Computed values

When YInOSe2 (P4/nmm) is calculated with hybrid DFT (HSE06), the electron effective mass m* is 0.21 m0. When ordered Cd0.6Mg0.4S0.2Te0.8 (Imm2) is calculated with DFT-PBEsol, the electron effective mass m* is 0.12 m0. When Li4AgCl5 (R3m) is calculated with DFT-PBEsol, the electron effective mass m* is 0.69 m0. When Be2Cd3S3Te2 (R3m) is calculated with DFT (r2SCAN), the electron effective mass m* is 0.18 m0. We ran N12 on MgZn5Se6 (Pmm2) and found that its electron effective mass m* is 0.12 m0. When ordered Cd0.25Zn0.75Te0.5S0.5 (Amm2) is calculated with DFT (LDA), the electron effective mass m* is 0.08 m0. When Na2TiO3 (Imm2) is calculated with DFT-PBEsol (remark: doubtful), the electron effective mass m* is 3.39 m0. When LuBrI2 (P21/m) is calculated with DFT-PBEsol, the electron effective mass m* is 0.76 m0. We ran DFT (r2SCAN) on BaSrBi2S5 (Cm) and found that its electron effective mass m* is 0.41 m0. We ran DFT-PBEsol on Ca2HfZrN4 (P2/m) (remark: doubtful) and found that its electron effective mass m* is 0.24 m0. We ran MS2 on Cu2MgGeTe4 (I-42m) (remark: doubtful) and found that its electron effective mass m* is 0.06 m0. We ran mTASK on NaAlS2 (C2) and found that its electron effective mass m* is 0.88 m0. We ran hybrid DFT (HSE06) on Sn5SSe3Te (R3m) and found that its electron effective mass m* is 0.16 m0. When TlSe-type KInS2 (I4/mcm) is calculated with AM05, the electron effective mass m* is 0.29 m0. We ran DFT-PBEsol on ordered In0.5Al0.25Ga0.25Se (P1) and found that its electron effective mass m* is 0.18 m0. We ran rVV10 on ScFClI (R3m) (remark: doubtful) and found that its electron effective mass m* is 1.23 m0.